DFT results

freestanding (011)-oriented Hf0.5Zr0.5O2 thin film 8 cation layers thick, cut from the ferroelectric orthorhombic Pca2_1 phase, polarization along c, alternating Hf and Zr planes, 2 O per 37 Å² cell on each surface replaced by 2 F each; PBEsol on r²SCAN+rVV10 geometries (remark: not checked against measurements; includes the effect of the field from its faces' net charge); surface excess energy per unit area, averaged over the top and bottom surfaces and referenced to the crystal and free HF and H2O at 0 K -0.237 J/m2; E_form referenced to monoclinic P21/c bulk and free molecular HF and H2O at 0 K -14.1 meV per cation
slab model of the cubic HfO2 (111) surface (Fm-3m, free-standing, 5 cation layers), H2O coverage of 4 per 44 Å² on each side; one-shot HSE06 on r²SCAN+rVV10 orbitals and geometries (remark: not checked against measurements; the film left that phase as it relaxed, and what it became depends on the search); surface excess energy per unit area relative to the parent crystal and gaseous H2O at 0 K, averaged over both sides -0.587 J/m2; excess energy over the bulk monoclinic (P21/c) polymorph and free H2O molecules at 0 K 76.9 meV per cation
freestanding (001)-oriented ZrO2 thin film 6 cation layers thick, cut from the ferroelectric orthorhombic Pca2_1 phase, 1 by 2 cell, polar axis c, positive face gains 1 F⁻ and negative face has as many O swapped out for F per 53 Å² cell; PBEsol on r²SCAN+rVV10 geometries (remark: not checked against measurements; includes the effect of the field from its faces' net charge); surface excess energy per unit area, averaged over the top and bottom surfaces and referenced to the crystal and free HF and H2O at 0 K 1.266 J/m2; E_form referenced to monoclinic P21/c bulk and free molecular HF and H2O at 0 K 403.9 meV per cation